Crystal & System & Functional & Remark & Result \\
\hline
HfO$_{2}$/SiO$_{2}$ (IL)/Si(001) & Hf atom (bonded to 5 O at 1.98 to 2.25 Å; 2.0 Å from the defect's centre; 2.7 Å into the amorphous HfO2 from the SiO2/HfO2 interface nearest the channel's upper face) at an O vacancy (charge 0; 3.5 Å into the amorphous HfO2 from the SiO2/HfO2 interface nearest the channel's upper face) in a stack & HSE06 ΔSCF & atoms' shifts narrowly missed their lab check; one small model of the interface; without the defect, a final state kept from drawing electrons into an empty level; a final state kept from drawing electrons into an empty level; the frozen core made Hf's shifts 21% too large in test molecules & ΔE$_{B}$(Hf 4f) relative to the same atom in the defect-free system -0.74 eV \\
the aqueous cleavage of the Si-N bond of Si(NH2)3-N(SiH3)2 (a cluster model of silicon nitride) by H3PO4 with H3O⁺ & 3 further explicit waters, etchant at 1 mol/L, its parts already together, associative path & PBE0-D3(BJ)/SMD//B3LYP-D4 & this method missed its lab check & free energy of the pre-reaction complex with respect to the isolated reactants at 25 °C -34.6 kJ/mol; ΔG$_{TS1}$ relative to the sum of the isolated reactants (Si–O bond making, T = 25 °C) -12.5 kJ/mol; G$_{rel}$ of intermediate 2 (adduct, 25 °C, reference: reactants at infinite separation) -78.5 kJ/mol; Gibbs free energy of TS3 (Si-O bond formation) relative to the separated reactants at 25 °C -67.0 kJ/mol \\